Simulation summary

| Formula | Symmetry | Case | Functional | Remark | Formation energy per atom [eV per atom] |
|---|---|---|---|---|---|
| Al1 As2 Ga3 Sb2 | #160 | - | LDA | - | -0.23 |
| Co2 Fe1 Ni2 Pt4 | #8 | - | PET-OMat-S (machine-learned potential) | - | -0.12 |
| Pt1 S8 Ti3 | #164 | - | LDA | doubtful: it includes the strain energy of another functional's geometry | -1.21 |
| Co1 Ni2 Pt2 Ru3 | #47 | - | TM | doubtful: it includes the strain energy of another functional's geometry | 0.09 |
| S1 Se3 Ti2 | #10 | - | rVV10 | - | -1.04 |
| C10F4N4S4 | P21/c | - | r²SCAN | doubtful: it includes the strain energy of another functional's geometry | -0.21 |
| C1 Ge4 Si4 Sn1 | #119 | - | HSE | doubtful: it includes the strain energy of another functional's geometry | 0.30 |
| Co1 Mn3 Ta2 | #166 | - | r²SCAN | doubtful: a missing or small moment may come from starting with too little spin, or none | 0.02 |
| Ir1 Mn1 Ru1 Ti1 | #131 | - | GGA-PBEsol | - | -0.45 |
| Ba1 F1 Sc1 Te2 | #123 | - | HSE | doubtful: it includes the strain energy of another functional's geometry | -2.35 |
| In5 Te6 | #12 | - | LDA | doubtful: it includes the strain energy of another functional's geometry | -0.29 |
| Mo1 Ni1 W2 | #225 | - | rSCAN | doubtful: it includes the strain energy of another functional's geometry | 0.29 |
| Ta2Ru | P-3m1 | - | GGA-PBEsol | - | -0.28 |
| Ni2 Si2 Ti1 Zr1 | #115 | - | WC | doubtful: it includes the strain energy of another functional's geometry | -0.81 |
| Al1 As3 B5 N3 | #38 | - | rev-vdW-DF2 | - | 0.08 |
| Ge2Te3 | P1 | - | r²SCAN | - | 0.07 |
| Br2 I2 O1 W1 | #1 | - | MS-B86bl | doubtful: it includes the strain energy of another functional's geometry | -0.57 |
| Cu2 P2 Sn1 | #164 | - | AM05 | doubtful: it includes the strain energy of another functional's geometry | -0.03 |
| C4 Mo1 Nb2 Ta1 | #2 | P-1 configuration | r²SCAN | - | -0.53 |
| Ir2Co8Ni | C2/m | - | HSE | doubtful: it includes the strain energy of another functional's geometry | -0.13 |
| CeCuHf2N4 | Cmcm | - | GGA-PBEsol | - | -1.44 |
| ScPd2Sb | P63/mmc | - | PET-OMat-S (machine-learned potential) | - | -0.79 |
| S1 Se2 Zn3 | #156 | - | HSE | doubtful: it includes the strain energy of another functional's geometry | -0.88 |
| CeCoAs2 | P4/nmm | - | GGA-PBEsol | - | -0.87 |
| Cu1 Mg3 N8 Ti4 | #1 | - | vdW-DF2 | doubtful: it includes the strain energy of another functional's geometry | -1.26 |
| Co6 Ga5 Ge1 | #65 | magnetic ordering: ferromagnetic | LDA | doubtful: it includes the strain energy of another functional's geometry | -0.30 |
| Bi1 Fe1 O1 | #166 | - | AM05 | doubtful: it includes the strain energy of another functional's geometry | -0.45 |
| Al2 Dy6 O1 | #225 | - | r²SCAN | - | -0.90 |
| H6 Na2 Ni1 Pd1 | #164 | - | GGA-PBEsol | - | -0.22 |
| Mo1 Nb2 Te6 | #12 | - | rev-vdW-DF2 | - | -0.36 |
| Ge3 Mo4 Si1 Zr4 | #6 | - | BLYP | doubtful: it includes the strain energy of another functional's geometry | -0.46 |
| Mo2 Nb1 Rh2 W1 | #44 | - | HSE | - | 0.02 |